Computed values

With r2SCAN molecular dynamics, we obtain for the recoil ejection of TiO from the surface of clean TiN(100) after substituting O for N at 8.4 nm⁻² (kick along the outward normal to the group TiO as a whole with ligands that it shared with its neighbours, which has 2 Ti-N, 2 Ti-O and 4 O-Ti bonds to the surface and whose Ti lies 0.36 Å below the highest atom, 0.71 nm² cell at 0 K, one trajectory after a recoil of 10.32 eV) an outward normal displacement Δz of TiO at 9.54 fs of 0.52 Å, an outward normal displacement Δz of TiO at 20.12 fs of 1.05 Å, an outward normal displacement Δz of TiO at 31.69 fs of 1.55 Å, an outward normal displacement Δz of TiO at 44.69 fs of 2.03 Å, an outward normal displacement Δz of TiO at 62.43 fs of 2.57 Å and an outward normal displacement Δz of TiO at 82.05 fs of 3.03 Å.